- BeNaAgSiSe4 (I-4): GGA-PBEsol (remark: doubtful: the cell and its end members may not have kept one structure) mixing energy relative to BeAg2SiSe4 and BeNa2SiSe4 in the I-4 structure 28.50 meV/atom